First-principles data

[transition-state theory on r²SCAN+rVV10] amorphous SiO2 with 4.1 OH per nm², reaction O-H* + CoCp2 → O-Co(C5H5)* + CpH (CoCp2 = bis(cyclopentadienyl)cobalt), 1.45 nm² cell, gas at 10 Pa (remark: this method missed its lab check on sticking probabilities; a spin crossing wasn't calculated; its electronic state is in doubt; one patch of a glass that a learned potential made; other bonds change too; the slab has a lower form): base-10 logarithm of the per-site net rate in s⁻¹ at 150 °C, assuming no competing reactions = -1.5, base-10 logarithm of the per-site net rate in s⁻¹ at 250 °C, assuming no competing reactions = -1.1, base-10 logarithm of the per-site net rate in s⁻¹ at 350 °C, assuming no competing reactions = -1.0, base-10 logarithm of the per-site net rate in s⁻¹ at 450 °C, assuming no competing reactions = -1.0
[transition-state theory on rev-vdW-DF2//r²SCAN+rVV10] a-HfO2 with a surface OH coverage of 6.7 per nm², reaction O-[C3H9Si]* + Ru(EtCp)2 → O-Ru(EtCp)* + [C3H9Si]EtCp (Ru(EtCp)2 = bis(ethylcyclopentadienyl)ruthenium) at a full inhibitor layer of (dimethylamino)trimethylsilane (bound by SiMe3(NMe2) + H* → SiC3H9* + C2H7N; 2.5 per nm²), less one molecule per cell,, in-plane cell area 1.19 nm², pressure of the gas 10 Pa (remark: not checked against measurements; a higher saddle may lie on the way; an unconfirmed saddle; one patch of a glass that a learned potential made; with estimated vibrations): base-10 logarithm of the per-site net rate in s⁻¹ at 150 °C, assuming no competing reactions = -41.6, base-10 logarithm of the per-site net rate in s⁻¹ at 250 °C, assuming no competing reactions = -34.0, base-10 logarithm of the per-site net rate in s⁻¹ at 350 °C, assuming no competing reactions = -28.8
[transition-state theory on r²SCAN+rVV10] amorphous Si3N4 with 4.3 NH2 and 4.3 NH per nm², reaction Mo(MeCp)(CO)2(NO) → Mo(MeCp)(CO)(NO)* + CO (Mo(MeCp)(CO)2(NO) = dicarbonyl(methylcyclopentadienyl)(nitrosyl)molybdenum), 1.16 nm² cell, gas at 10 Pa (remark: this method missed its lab check on sticking probabilities; its edge-sharing tetrahedra may be unusually reactive; one patch of a glass that a learned potential made; the slab has a lower form): base-10 logarithm of the per-site net rate in s⁻¹ at 150 °C, assuming no competing reactions = -7.2, base-10 logarithm of the per-site net rate in s⁻¹ at 250 °C, assuming no competing reactions = -6.1, base-10 logarithm of the per-site net rate in s⁻¹ at 350 °C, assuming no competing reactions = -5.4, base-10 logarithm of the per-site net rate in s⁻¹ at 450 °C, assuming no competing reactions = -4.8
[transition-state theory on r²SCAN+rVV10] clean tungsten (110) surface, reaction MoO2Cl2 → MoO2Cl* + Cl* at a full inhibitor layer of butylphosphonic acid (bound by BuPO3H2 → PC4H10O3* + ½ H2; 5.4 per nm²), less one molecule per cell,, in-plane cell area 1.48 nm², pressure of the gas 10 Pa (remark: not checked against measurements; from a constrained structure, not a true saddle; other bonds change too; the adsorbed precursor is ionized, so this holds only at about one per cell; the inhibitors move aside, over an unknown barrier; the reference layer relaxed to a lower form; the top may be a constrained point on the way into the layer; with estimated vibrations): base-10 logarithm of the per-site net rate in s⁻¹ at 250 °C, assuming no competing reactions = 3.8, base-10 logarithm of the per-site net rate in s⁻¹ at 400 °C, assuming no competing reactions = 3.5, base-10 logarithm of the per-site net rate in s⁻¹ at 550 °C, assuming no competing reactions = 2.7
[transition-state theory on HSE06-D3(BJ)//r²SCAN+rVV10] a-Al2O3 with a surface OH coverage of 7.2 per nm², reaction O-H* + SiMe3Cl → O-SiMe3* + HCl (SiMe3Cl = chlorotrimethylsilane), in-plane cell area 1.11 nm², pressure of the gas 10 Pa (remark: r2SCAN+rVV10 missed its lab check on sticking probabilities; a lower path may exist; one patch of a glass that a learned potential made; other bonds change too; the slab has a lower form): base-10 logarithm of the per-site net rate in s⁻¹ at 150 °C, assuming no competing reactions = 1.9, base-10 logarithm of the per-site net rate in s⁻¹ at 250 °C, assuming no competing reactions = 1.2, base-10 logarithm of the per-site net rate in s⁻¹ at 350 °C, assuming no competing reactions = 0.8, base-10 logarithm of the per-site net rate in s⁻¹ at 450 °C, assuming no competing reactions = 0.5
[transition-state theory on optB88-vdW//r²SCAN+rVV10] clean ruthenium (0001) surface, reaction HfCpCl3 → Hf(C5H5)Cl2* + Cl* (HfCpCl3 = trichloro(cyclopentadienyl)hafnium) at a full inhibitor layer of aniline (bound by aniline → C6H6N* + ½ H2; 1.9 per nm²), in-plane cell area 1.57 nm², pressure of the gas 10 Pa (remark: not checked against measurements; an unconfirmed saddle; the inhibitors move aside, over an unknown barrier; the product can fall back, so it assumes a further step that takes 1 s; with estimated vibrations): base-10 logarithm of the per-site net rate in s⁻¹ at 150 °C, assuming no competing reactions = -10.9, base-10 logarithm of the per-site net rate in s⁻¹ at 250 °C, assuming no competing reactions = -8.7, base-10 logarithm of the per-site net rate in s⁻¹ at 350 °C, assuming no competing reactions = -7.2